crystal	symmetry	system	method	remark	result	lab value
Al3V2As3	R32, No. 155	-	PET-OMat-S (machine-learned potential)	-	volume 15.9 Å³/atom	-
Li2AgBr3	C2/m, No. 12	-	SevenNet-0+D3(BJ) (machine-learned potential)	-	shear modulus (Hill average) 12.94 GPa; Young's modulus (Hill average) 34.28 GPa; Poisson's ratio (Hill average) 0.325; longitudinal speed of sound in a polycrystal 3.249 km/s; transverse speed of sound in a polycrystal 1.655 km/s; elastic Debye temperature 199.6 K	-
MnRu2CoGe2	P3m1, No. 156	-	SevenNet-l3i5 (machine-learned potential)	-	elastic constant C44 41.27 GPa	-
wurtzite magnesia	P6_3mc, No. 186	-	DFT-PBE	-	lowest optical phonon at the zone centre (negative if imaginary) 185.8 cm⁻¹; mean electronic relative permittivity 3.027	MgO (phase not stated): electronic permittivity = 2.95 (optical frequencies)
NaSi2N3	Cmc2_1, No. 36	uniaxially strained by -1.6% along [010]	DFT-HSE06	-	calculated band gap 5.81 eV	-
KMgYN2	P-4m2, No. 115	pressurized to 4 GPa	TPSS	-	mean electron effective mass 0.33 m_e	-
CdTiO2Se	P4/mmm	-	MACE-MPA-0 (machine-learned potential)	-	lowest optical phonon at the zone centre (negative if imaginary) -238.4 cm⁻¹	-
PbSi5N8	Pm	-	PET-MAD-S 1.6 (machine-learned potential)	-	volume 11.4 Å³/atom	-
β-chromic phosphate	Cmcm, No. 63	+3% biaxial strain parallel to (001), zero out-of-plane strain	DFT-r2SCAN	not the ground state	mean distance to the nearest neighbour 1.611 Å; shortest distance from P to its first shell of neighbours 1.509 Å; longest distance from P to its first shell of neighbours 1.595 Å	-
barium dioxide (BaO2)	Pnma, No. 62	-	HSE06@PBE	-	calculated band gap 5.23 eV	-
CuCdGaO3	P3m1, No. 156	pressurized to 12 GPa	DFT-r2SCAN	-	volume 10.4 Å³/atom	-
Ta2W	Fmmm, No. 69	uniaxially strained by +0.75% along [100]	DFT (LDA)	-	density of states within about 0.2 eV of the Fermi level 0.866 states/eV per atom; mean Fermi velocity 5.998 10⁵ m/s; energy relative to the unstrained cell 0.720 meV/atom; uniaxial stress, positive in tension 1.887 GPa	-
Au2Sb	Fd-3m	-	DFT-PBEsol	-	density 14.14 g/cm³; mean distance to the nearest neighbour 2.936 Å; lattice constant a 7.853 Å; mean distance from the Sb site to its 16 nearest neighbours 3.292 Å	-
ScCrH2	Pmmm, No. 47	-	DFT-r2SCAN	-	net magnetic moment 0.59 μB/atom	-
W3Mo3Co7	R3m, No. 160	uniaxially strained by +1% along [0001]	DFT-PBEsol	-	mean transverse strain -0.233 %	-
In6PAs5	P3m1, No. 156	+2.4% biaxial strain parallel to (0001), zero out-of-plane strain	DFT-PBEsol	without LO-TO splitting	highest zone-center phonon frequency 294 cm-1	-